Simulation summary

rhombohedral ordered PbS0.75Se0.125Te0.125 (space group R-3m) / DFT-PBE / heat of formation: -0.52 eV atom⁻¹